DFT results

We ran DFT-r2SCAN on IrNi (I41/amd, #141) (remark: the magnetic order is undecided) and found that its magnetization M is 0.0 Bohr magnetons per atom.
When MoNi2O6 (P321, #150) is calculated with r2SCAN+U, the magnetization M is 0.2 Bohr magnetons per atom.
When Co2MgS4 (Fd-3m, #227) is calculated with DFT-r2SCAN, the magnetization M is 0.0 Bohr magnetons per atom.
We ran DFT-r2SCAN on GaSc2AuO5 (P-6m2, #187) and found that its magnetization M is 0.0 Bohr magnetons per atom.
When PbAs4O12 (R-3) is calculated with DFT-r2SCAN, the magnetization M is 0.0 Bohr magnetons per atom.
When UNiBaKO6 (P4/nmm, #129) is calculated with DFT-r2SCAN, the magnetization M is 0.0 Bohr magnetons per atom.
When RuSrO4 (P-6, #174) is calculated with DFT-r2SCAN, the magnetization M is 0.0 Bohr magnetons per atom.
We ran r2SCAN+rVV10 on GdIn13Se21 (P3) (remark: the magnetic order is undecided) and found that its magnetization M is 0.2 Bohr magnetons per atom.
We ran DFT-r2SCAN on VO2 (P4/nmm, #129) and found that its magnetization M is 0.0 Bohr magnetons per atom.
We ran r2SCAN+rVV10 on In4TeSe3 (R-3m, #166) and found that its magnetization M is 0.0 Bohr magnetons per atom.
When Sc2AsP (R-3m) is calculated with DFT (LDA), the magnetization M is 0.0 Bohr magnetons per atom.
We ran DFT-r2SCAN on Pd2PtAl6 (P1) and found that its magnetization M is 0.0 Bohr magnetons per atom.
We ran DFT-r2SCAN on Al3YC3 (R3m, #160) and found that its magnetization M is 0.0 Bohr magnetons per atom.
We ran r2SCAN+rVV10 on Hg3As4O12I2 (C2/c, #15) and found that its magnetization M is 0.0 Bohr magnetons per atom.
When PdMg3 (P63/mmc, #194) is calculated with DFT-r2SCAN, the magnetization M is 0.0 Bohr magnetons per atom.
When PdSiB2O6 (I-42d) is calculated with r2SCAN+rVV10, the magnetization M is 0.0 Bohr magnetons per atom.
When Al4Ir4Ba (P4/nmm, #129) is calculated with r2SCAN+rVV10, the magnetization M is 0.0 Bohr magnetons per atom.
We ran r2SCAN+U on VCuO4 (Pbcn, #60) and found that its magnetization M is 0.0 Bohr magnetons per atom.
When TcIn14Al16SnSb32 (P-42m) is calculated with r2SCAN+rVV10, the magnetization M is 0.1 Bohr magnetons per atom.
When Ni3V2O8 (P21/c) is calculated with DFT-HSE06, the magnetization M is 0.0 Bohr magnetons per atom.
We ran r2SCAN+U on Al3Ni2Li3O8 (C2/m, #12) and found that its magnetization M is 0.0 Bohr magnetons per atom.
When Pd4Rh3Mn2Mg4Ba2 (Cm, #8) is calculated with r2SCAN+rVV10, the magnetization M is 0.0 Bohr magnetons per atom.
When Ca4Si3B21 (Cmmm, #65) is calculated with DFT-r2SCAN, the magnetization M is 0.0 Bohr magnetons per atom.
We ran r2SCAN+rVV10 on Li2Al2GeTe6 (C2) and found that its magnetization M is 0.0 Bohr magnetons per atom.